Task: estimate the HSEsol result for SbGa2NAs2 (Imm2, orthorhombic).
Answer: calculated electronic band gap 0.00 eV

Task: estimate the PBEsol+DMFT result for TaCo3 intermetallic (I4/mmm, tetragonal).
Answer: calculated electronic band gap 0.00 eV

Task: estimate the SCAN result for Ga3AsBi2 (P4/mmm, tetragonal).
Answer: calculated electronic band gap 0.00 eV

Q: What does r2SCAN-L give for LuGa2Al2 intermetallic (I4/mmm, tetragonal) (+2% biaxial (001) strain at constant perpendicular cell length)?
A: The calculated electronic band gap is 0.00 eV.